Calculated properties

Within BLYP, epsilon-cobalt monosilicide is found to have a net magnetic moment μ of 0.00 μB/atom.
chromium monosilicide [P2_13, cubic] was studied in HSE06, where its net magnetic moment μ equals 0.29 μB/atom.